First-principles data

formula  space group  case  method  remark  result
RbVN2  I-42d  -  r²SCAN  -  mean atomic volume 17.1 Å3/atom
HfTi3P2  I4mm  -  HSE  doubtful: it includes the strain energy of another functional's geometry  formation energy -1.18 eV atom⁻¹
K2SrBe2F8  R-3m  Be-site Ga, on 1 of 8 sublattice sites  r²SCAN-L  -  net μ_spin per cell 1 μB
foordite (SnNb2O6)  -  (001) facet, t_film = 8.3 Å  GGA-PBEsol  -  E_vac − E_CBM 4.60 eV
Sc8SiAs3Te4  R-3m  neutral missing As atom, 32-site supercell  DFT-LDA  -  electronic DOS in a window of about ±0.4 eV centered on the Fermi energy 0.479 states/eV per atom
HfGeO4  Cmmm  (010) surface, 13.3 Å film  r²SCAN  -  ionisation energy 7.68 eV
BaCu4P2  R-3m  (10-11) surface, 3.4 Å film  HSE  -  calculated band gap 0.00 eV
In4NP2As  Pm  As-site Se, on 1 of 4 sublattice sites  HSE  doubtful: it includes the strain energy of another functional's geometry  substitution energy E_sub -0.86 eV
V4Fe5Ga(110)  P4/mmm  t_film = 6.0 Å  GGA-PBEsol  -  surface energy 2.57 J/m^2
La8AuZn2(010)  C2/m  t_film = 7.8 Å  HSE  -  calculated band gap 0.00 eV
Ti2Ni(101)  I4/mcm  t_film = 13.2 Å  GGA-PBEsol  -  electronic DOS in a window of about ±0.2 eV centered on the Fermi energy 1.467 states/eV per atom
Ta5Nb4Pt  -  (110) thin film, parent-cubic {110} orientation, thickness of about 9 Å, with replacement of the outermost niobium by hafnium  BEEF-vdW  -  calculated band gap 0.00 eV
Sc4RuZnGa2(10-10)  R-3m  t_film = 6.7 Å  PET-OMat-S (machine-learned potential)  -  surface energy 1.40 J/m^2
Ca3S5O  Imm2  -  r²SCAN  -  mean atomic volume 22.5 Å3/atom
Sn3Ge2Si3  P3m1  neutral missing Si atom (site 3 of 3), vs. pure elements, 32 atoms/cell  r²SCAN+SOC  doubtful: it includes the strain energy of another functional's geometry  formation energy -0.13 eV
In3AlP2As2  C2  neutral P-on-In antisite (site 2 of 2), vs. pure elements, 32 atoms/cell  HSE  doubtful: it includes the strain energy of another functional's geometry  formation energy 2.82 eV
TiIrSi  P31m  neutral Ti-on-Ir antisite, 27-atom cell, from the pure elements  r²SCAN  -  formation energy 1.12 eV
BaAuSn(100)  Imm2  t_film = 4.9 Å  r²SCAN  -  ionisation energy 2.83 eV
MoMnCo6  Amm2  -  GGA-PBEsol  doubtful  magnetic moment per atom 0.10 Bohr magnetons per atom
Si3C  P-6m2  -  r²SCAN  doubtful  electronic DOS in a window of about ±0.2 eV centered on the Fermi energy 0.108 states/eV per atom
B2 CoAl  Pm-3m  Ni substituting for Co, 1 in 16  MACE-MPA-0 (machine-learned potential)  -  substitution energy E_sub -0.02 eV
CdI2-type SiS2  P-3m1  sheet, 1 layer  DFT-LDA  -  E_vac − E_CBM 5.29 eV
MgCd4Zn3S8  Cm  -  HSE  -  calculated widest band gap in the vicinity of the Fermi level 2.606 eV; calculated HOMO-LUMO gap 2.606 eV
Zr2Zn3  P4/mbm  (100) surface, 6.5 Å film  r²SCAN  -  mean distance to the closest neighbouring atom 2.603 Å; distance between the top and bottom atomic planes of the slab 5.197 Å; shortest nearest-neighbor distance 2.487 Å